DFT results

| Compound | Space group | Method | Result |
|---|---|---|---|
| KCuPuSeS2 | #11 | r2SCAN+rVV10 | charge-current spin polarization P_j -33 % |
| CuMg14NiO16 | P4/mmm | r2SCAN+U | hole effective mass in the ab plane 29 mₑ; m_h* (∥ c) 2.1 mₑ |
| K4SnBr6 | #167 | r2SCAN+rVV10 | Sn–Br nearest-neighbor distance 2.95 Å; K–Br nearest-neighbor distance 3.25 Å |
| HgV2O6 | #61 | r2SCAN | enthalpy of formation -2.05 eV atom⁻¹ |
| ThNi2Si2 | #139 | r2SCAN | enthalpy of formation -0.86 eV atom⁻¹ |
| KAgAl2Br8 | #147 | r2SCAN+rVV10 | barycentre of the filled part of the Br 4p band referenced to the valence band edge E_v -2.07 eV |
| MoZn7 | #225 | r2SCAN | Re ε_r at 633 nm wavelength 11; imaginary permittivity ε″ at 633 nm 16 |
| CaVSi2O6 | #15 | r2SCAN+U shifted to the HSE06 gap | direct optical absorption onset E_onset at 1 μm⁻¹ 4.64 eV; theoretical absorption edge offset above E_g 1.29 eV; direct optical absorption onset E_onset at 10 μm⁻¹ 5.06 eV; coefficient of direct absorption for 589 nm light 0.00 per μm; maximum theoretical PV efficiency for a 0.5-micrometer-thick absorber (direct absorption only) 0.1 % |
| Ba2Pd2Cu | #15 | r2SCAN | density of electronic states at ε_F 0.38 per eV per atom |
| quadruple perovskite YCu3Fe4O12 | #204 | r2SCAN+U | number of electrons in occupied 2p states per O atom 5.1; barycentre of the filled part of the O 2p band referenced to the valence band edge E_v -3.13 eV |
| Mg6Pd2Cu | #164 | r2SCAN | lightness in the CIE L*a*b* color space 85; CIELAB a* -2; b* value 0.00; chroma C* 2 |
| Li2Ba3Si2 | #57 | r2SCAN shifted to the HSE06 gap | a-axis refractive index at 589 nm 4.13; n (E ∥ b, λ = 589 nm) 3.77; refractive index at 589 nm for light polarized along c 3.76 |